Calculated properties

amorphous In-Ga oxide (In:Ga = 2:1), O atom (of those within 4 Å) whose 1s level changes most at an O vacancy (charge +2) by LAK with a full core hole on r2SCAN geometries (remark: such values missed their lab check; a learned potential made the glass; some sites aren't minima in HSE06; some sites include a lasting rearrangement of the glass) → average defect-induced shift in the absorption onset of the O K edge, same atom with and without the defect, for the 5 absorbing sites bonded to 3 In -0.41 eV, O K-edge onset shift relative to the same atom without the defect, averaged over the 6 sites bonded to 3 In and 1 Ga 0.04 eV, O K-edge onset shift relative to the same atom without the defect, averaged over the 4 sites bonded to 1 In and 2 Ga 0.13 eV, defect-induced shift of the O K-edge XANES centroid for the same atom (mean of 35 sites) -0.14 eV, shift of the intensity-weighted mean energy of the oxygen K-edge absorption from the same atom's defect-free value, minimum over 35 sites -0.96 eV, ΔE_centroid (O K-edge XAS, same atom with defect minus without, max over 35 sites) 0.40 eV
amorphous InGaZnO4 cooled from the melt at 270 K/ps, O atom (of those within 4 Å) whose 1s level changes most at an O vacancy (charge 0) by LAK with a full core hole on r2SCAN geometries (remark: such values missed their lab check; a learned potential made the glass; some sites may ionize in a larger cell; some sites aren't minima in HSE06; some sites include a lasting rearrangement of the glass) → O K-edge onset shift relative to the same atom without the defect, averaged over 32 sites -0.34 eV, chemical shift of the O K absorption edge onset relative to the same atom with no defect (bottom of the range over 32 sites) -1.03 eV, shift of the O K-edge absorption threshold with respect to the same atom in the absence of the defect, maximum across 32 sites 0.22 eV, 1σ scatter of the energy shift of the O K-edge XAS onset over 32 sites 0.32 eV, O K-edge onset shift relative to the same atom without the defect, averaged over the 3 sites bonded to 2 Ga and 1 Zn -0.19 eV, averaged shift in the absorption threshold energy of the O K edge relative to the same atom without the defect, 3 sites bonded to 2 In, 1 Ga and 1 Zn -0.53 eV